According to PBEsol ΔSCF on r2SCAN+rVV10 geometries, a surface Si atom (bonded to 3 Si, and to Si of the adsorbate; 1.1 Å below the adsorbate-free surface's top heavy atom) beside reacted SiCl4 (split into Cl3Si (on Si) and Cl (on Si)) on unpassivated Si(111) surface in the 2×2 adatom–rest-atom structure (coverage 0.65 per nm²) (remark: its lab check passed, but had no case like this; the real surface's full reconstruction is left out; other products may be lower) has an E$_B$(Si 2p3/2) (adsorbate-free surface E$_{vac}$ = 0, calibrated to one experimental line) of 104.41 eV and a Si 2p3/2 CLS relative to the substrate component of 0.18 eV.